| formula | symmetry | system | method | remark | result |
|---|---|---|---|---|---|
| monoclinic Y2O2IBr | C2/m, #12 | - | r2SCAN+D3(BJ) | - | mean electron mass 1.09 electron masses |
| KCu3O2 | P-3m1 | on the lattice of RbCu3O2 | HSE | - | calculated band gap 2.68 eV |
| monoclinic Pb2CdSeS2 | C2/c, #15 | - | r²SCAN | - | density 7.268 g/cm³; mean distance to the nearest neighbour 2.815 Å; lattice constant a 7.253 Å; lattice constant b 12.48 Å; lattice constant c 7.260 Å; β of the conventional cell 111.3 ° |
| trigonal Pb5SnS6 | P-3m1, #164 | - | HSE | - | energy of formation -0.53 eV per atom |
| InGa3P2Bi2 | Amm2 | - | SevenNet-0 (machine-learned potential) | doubtful: it relaxed to a cell whose proportions differ from the given one's by over 8% | bulk modulus 39 GPa |
| tetragonal BeOsSi | I4mm, #107 | - | PET-OMat-S (machine-learned potential) | - | volume 11.5 Å³ per atom |
| tetragonal TiTaIn2 | P4/mmm, #123 | - | r²SCAN | - | energy of formation -0.06 eV per atom |
| rhombohedral MgPb3Se3Te | R3m, #160 | using the CdPb3Se3Te cell parameters | DFT-LDA | - | calculated band gap 0.95 eV |